First-principles data

Formula, Symmetry, Method, Remark, Result, expt.
triclinic Co6O12H5, P-1, r²SCAN+U, -, largest atomic moment 0.27 μB; magnetisation 0.00 T; lead of parallel spins over the best other order -15 meV per magnetic atom, -
Bi12ZnO20, I23, r²SCAN+rVV10, the magnetic order is undecided, largest atomic moment 0.08 μB; magnetisation 0.03 T; size of the spin polarisation at Fermi level 37 %; lead of parallel spins over the best other order 0.0 meV per magnetic atom, -
orthorhombic Co2Zn, Cmcm, DFT (r2SCAN), -, largest atomic moment 1.86 μB; magnetisation 1.17 T; size of the spin polarisation at Fermi level 67 %; lead of parallel spins over the best other order 64 meV per magnetic atom, -
La7O7(O2)4, Cm, DFT (r2SCAN), the magnetic order is undecided, largest atomic moment 0.35 μB; magnetisation 0.03 T; lead of parallel spins over the best other order 0.0 meV per magnetic atom, -
rhombohedral CuTiS2, R3m, r²SCANh, -, largest atomic moment 0.70 μB; magnetisation 0.00 T; lead of parallel spins over the best other order -8 meV per magnetic atom, -
tetragonal AcVO3, I4/mcm, hybrid DFT (HSE06), -, largest atomic moment 1.47 μB; magnetisation 0.00 T; lead of parallel spins over the best other order -21 meV per magnetic atom, -
monoclinic copper monoxide, P2_1/c, r²SCAN+U+rVV10, -, largest atomic moment 0.64 μB; magnetisation 0.00 T; lead of parallel spins over the best other order -51 meV per magnetic atom, CuO (C2/c): ordered moment 0.65 μB (for Cu)
UCoC2, P4/nmm, DFT (r2SCAN), -, largest atomic moment 1.01 μB; magnetisation 0.00 T; size of the spin polarisation at Fermi level 0.00 %; lead of parallel spins over the best other order -39 meV per magnetic atom, -